{"compound": "monoclinic ZrO2", "space_group": "P21/c", "system": "Al on Zr's site next to a vacancy of O, charge +2, spin 1/2, on the O site with 3 Zr at a mean 2.09 Å, about C1 symmetry, nucleus: Zr with 7 O at 2.04 to 2.28 Å, 4.73 Å from the atom with the most spin", "method": "PBEsol on HSE06 geometries", "remark": "the isotropic part is numerically unsure by about 3 MHz; the isotropic part lacks core polarization", "⁹¹Zr Fermi contact term A_iso [MHz]": -3.68}